Calculated properties

Within r²SCAN+rVV10, beta-tetraphosphorus trisulfide diiodide is found to have a compression modulus of 12 GPa.
Within r²SCAN+U+rVV10, the (010) face of CuO7Se2 (C2/c, No. 15) is found to have a surface energy γ of 0.28 J m⁻².
Within r²SCAN+rVV10, the (11-20) face of wurtzite aluminum arsenide is found to have a surface energy γ of 0.90 J m⁻².
Within the filling of voids (a learned potential's choice of filling), Cu4NaS3 (R-3m, No. 166) (element: Cu) is found to have an inserted Cu per f.u. of 2.
CCoMn4Sb4 (I4/m, No. 87) was studied in r2SCAN, where its volume per atom equals 19.2 A^3/atom.
Within HSE06, AgCdO4V (Pnma, No. 62) is found to have a theoretical direct band gap of 3.63 eV.
Within r2SCAN, the (0001) face of AlBaPt (P-6m2, No. 187) is found to have a surface energy γ of 0.70 J m⁻².
Within r2SCAN, Li2MgO8Ti3 (P213, No. 198) is found to have a volume per atom of 10.4 A^3/atom.
Within r²SCAN+U, quasi-harmonic to first order, LiNbO3-type lead nickelate is found to have a r2SCAN+U mean linear CTE at 300 K of 7.7 ppm/K, a mean αL (r²SCAN+U, 300–1000 K) of 9.2 ppm/K, an average Grüneisen parameter at 300 K (r2SCAN+U) of 1.18 and a product of volumetric thermal expansion coefficient and isothermal bulk modulus at 300 K (r2SCAN+U) of 3.33 MPa/K.
Within r2SCAN, the (111) face of Hf2Si2Zr (P4/mbm, No. 127) is found to have a surface energy γ of 2.14 J m⁻².
Within the study of doping limits (r²SCAN+rVV10, against HSE06's band edges), S3Sb16Se21 (P-1, No. 2) is found to have an n-type doping limit below the conduction band minimum of 0.34 eV and a p-type pinning energy relative to the VBM of 0.10 eV.
In2S4Te (I4/m, No. 87) was studied in HSE06, where its theoretical energy band gap equals 2.39 eV.